Q: What does r²SCAN give for CdNa2Cl4 (Pbam, no. 55)?
A: The shear modulus is 12 GPa and the Young's modulus is 32 GPa.

Task: estimate the r²SCAN result for In7Ni2La3 (Cmmm, no. 65).
Answer: shear modulus 31 GPa and Young's modulus 81 GPa

Q: What does r²SCAN give for ZrP2Se6 (P42/m, no. 84)?
A: The shear modulus is 13 GPa and the Young's modulus is 33 GPa.

Task: estimate the r²SCAN+rVV10 result for Ga2SiS (I-42d, no. 122).
Answer: shear modulus 41 GPa and Young's modulus 103 GPa

Q: What does r²SCAN give for NdCr4Al8 (I4/mmm)?
A: The shear modulus is 84 GPa and the Young's modulus is 196 GPa.

Task: estimate the r²SCAN result for GaSc2As (Cmcm, no. 63).
Answer: shear modulus 52.9 GPa and Young's modulus 131 GPa

Q: What does r²SCAN give for Co16Ta6Ge7 (Fm-3m, no. 225)?
A: The shear modulus is 117 GPa and the Young's modulus is 299 GPa.

Q: What does r²SCAN give for GaCu2Sr (R-3m, no. 166)?
A: The shear modulus is 28 GPa and the Young's modulus is 73 GPa.